DFT results

LiCo$_{11}$Ga$_{24}$ in I4/mmm by DFT-r2SCAN => heat of formation -0.19 eV per atom
W$_3$Fe$_3$C in Fd$\bar{3}$m by DFT-r2SCAN => bulk modulus B$_0$ 254 GPa
Ag$_2$HgSiTe$_2$Se$_2$ in C2, (100) facet by r2SCAN+rVV10 => CBM depth below vacuum (semi-local functional) 4.30 eV, ionisation energy I at the semilocal level 4.91 eV
LuCrB$_4$ in Pbam by r2SCAN+rVV10 => bulk modulus B$_0$ 216 GPa
C5H9O2N in P21/c by DFT-HSE06 => calculated smallest direct band-gap energy E$_g$,dir 6.64 eV
Ho3ScO6 in R-3 by DFT-HSE06 (remark: 4f levels left out) => calculated smallest direct band-gap energy E$_g$,dir 6.09 eV, calculated band gap in the presence of spin-orbit coupling 6.06 eV
dolomite (calcium magnesium carbonate) by DFT-HSE06 => calculated energy band gap 7.21 eV
RbTa(PO$_4$)$_2$ in C2/m by r2SCAN+rVV10 => calculated density 4.13 g cm⁻³, E$_{hull}$ (compound itself excluded from the hull) -14 meV/atom, cohesion energy 5.96 eV per atom